First-principles data

r2SCAN+rVV10 run on RbRh2P2 in I4/mmm finished: crystal density = 5.69 g/cm3, decomposition energy (negative if stable) = -99 meV/atom, cohesive energy (E_coh) = 4.75 eV atom⁻¹, density of states at the Fermi level = 0.27 per eV per atom
r2SCAN run on Tl2TeO3 in No. 143 finished: crystal density = 7.37 g/cm3, decomposition energy (negative if stable) = 59 meV/atom, cohesive energy (E_coh) = 3.43 eV atom⁻¹